Computed values

crystal  space group  case  theory  remark  substitutional energy [eV]
SnPtSe4  P-3m1, no. 164  Sb(Sn) center, 1 in every 4 substituted  PET-OMAD-S (machine-learned potential)  doubtful: it includes the strain energy of another functional's geometry  0.61
Li2MgGeTe4  I-4  I substituting for Te, 1 in 16  PET-OMat-S (machine-learned potential)  -  -0.21
YTi2Co3  P4/mmm, no. 123  Hf(Ti) center, 1 in every 8 substituted  AM05  doubtful: it includes the strain energy of another functional's geometry  0.89
YB4  P4/mbm  Ga substituting for B (site 1 of 3), 1 in 32  DFT (LDA)  doubtful: it includes the strain energy of another functional's geometry  4.83